DFT results

A (11-20) slab of InSn intermetallic in #187 (thickness t = 9.7 Å) was studied in PBEsol, where its mean distance to the nearest neighbour equals 3.118 Å, its distance between the film's outermost nuclei equals 7.902 Å and its shortest distance between two atoms equals 3.093 Å.

Within r²SCAN, a (11-20) slab of BaZn2Al intermetallic in #166 (thickness t = 4.4 Å) is found to have a mean distance to the nearest neighbour of 2.778 Å, a distance between the film's outermost nuclei of 2.663 Å and a shortest distance between two atoms of 2.595 Å.

A (1 0 0) slab of tungsten ruthenium oxide (WRuO4) in #65 (thickness t = 10.2 Å) was studied in r²SCAN, where its mean distance to the nearest neighbour equals 1.922 Å, its distance between the film's outermost nuclei equals 9.749 Å and its shortest distance between two atoms equals 1.791 Å.

A (0 1 0) slab of Pd4Au3 intermetallic in #71 (thickness t = 3.9 Å) was studied in r²SCAN, where its mean distance to the nearest neighbour equals 2.777 Å, its distance between the film's outermost nuclei equals 2.148 Å and its shortest distance between two atoms equals 2.722 Å.

Within r²SCAN, a (1 1 0) slab of titanium nickel silicide (Ti2Ni3Si4) in #64 (thickness t = 7.0 Å) is found to have a mean distance to the nearest neighbour of 2.323 Å, a distance between the film's outermost nuclei of 6.335 Å and a shortest distance between two atoms of 2.207 Å.

Within HSE06, a (1 0 0) slab of strontium hafnium sulfide (Sr2HfS4) in #55 (thickness t = 18.2 Å) is found to have a mean distance to the nearest neighbour of 2.640 Å, a distance between the film's outermost nuclei of 17.70 Å and a shortest distance between two atoms of 2.392 Å.

A (11-20) slab of scandium tin nitride (Sc2SnN) in #166 (thickness t = 6.5 Å) was studied in r²SCAN, where its mean distance to the nearest neighbour equals 2.321 Å, its distance between the film's outermost nuclei equals 5.165 Å and its shortest distance between two atoms equals 2.067 Å.

Within r²SCAN, a (11-20) slab of yttrium hafnium cobalt arsenide (YHfCoAs2) in #186 (thickness t = 8.0 Å) is found to have a mean distance to the nearest neighbour of 2.508 Å, a distance between the film's outermost nuclei of 6.535 Å and a shortest distance between two atoms of 2.323 Å.

Within r²SCAN, a (0 1 0) slab of Mg8Ag2In intermetallic in #44 (thickness t = 21.3 Å) is found to have a mean distance to the nearest neighbour of 2.854 Å, a distance between the film's outermost nuclei of 19.69 Å and a shortest distance between two atoms of 2.716 Å.

A (11-20) slab of Ga3Al2PSb4 in #160 (thickness t = 6.4 Å) was studied in r²SCAN, where its mean distance to the nearest neighbour equals 2.562 Å, its distance between the film's outermost nuclei equals 4.915 Å and its shortest distance between two atoms equals 2.320 Å.

Within r²SCAN, a (1 1 0) slab of RhZn intermetallic in #221 (thickness t = 18.9 Å) is found to have a mean distance to the nearest neighbour of 2.572 Å, a distance between the film's outermost nuclei of 17.00 Å and a shortest distance between two atoms of 2.538 Å.

A (11-20) slab of MoRu7 intermetallic in #187 (thickness t = 5.4 Å) was studied in r²SCAN, where its mean distance to the nearest neighbour equals 2.512 Å, its distance between the film's outermost nuclei equals 4.050 Å and its shortest distance between two atoms equals 2.462 Å.

Within r²SCAN, the (010) surface of MnCr2TaO8 in Cmmm (9.6 Å film) (remark: not the ground state) is found to have a mean distance to the nearest neighbour of 1.889 Å, a distance between the film's outermost nuclei of 8.844 Å and a shortest distance between two atoms of 1.844 Å.

Within r²SCAN, a (1 1 0) slab of Mg2NbIr intermetallic in #216 (thickness t = 9.0 Å) is found to have a mean distance to the nearest neighbour of 2.652 Å, a distance between the film's outermost nuclei of 8.910 Å and a shortest distance between two atoms of 2.510 Å.

Within HSE06, a (0 0 1) slab of gallium niobium oxide (GaNbO4) in #13 (thickness t = 4.9 Å) is found to have a mean distance to the nearest neighbour of 1.846 Å, a distance between the film's outermost nuclei of 4.083 Å and a shortest distance between two atoms of 1.795 Å.

A (1 1 0) slab of tungsten ruthenium cobalt silicide (WRu3CoSi5) in #99 (thickness t = 4.1 Å) was studied in r²SCAN, where its mean distance to the nearest neighbour equals 2.387 Å, its distance between the film's outermost nuclei equals 2.228 Å and its shortest distance between two atoms equals 2.320 Å.